First-principles data

r2SCAN meta-GGA predicts that Li2VO2(PO4) [Pna21] has a shortest P–O bond length of 1.51 Å, a shortest V–O bond length of 1.63 Å and a shortest Li–O bond length of 1.96 Å. r2SCAN meta-GGA gives Ca2PdGe (calcium palladium germanide) [Amm2] a Pd 4d orbital occupancy per atom of 9.5, a Pd 4d-band center vs. EF (occupied states) of -3.19 eV, a Ge 4s orbital occupancy per atom of 1.7, a Ge 4s-band center vs. EF (occupied states) of -8.38 eV, a Ge 4p orbital occupancy per atom of 3.9 and a Ge 4p-band center vs. EF (occupied states) of -2.04 eV.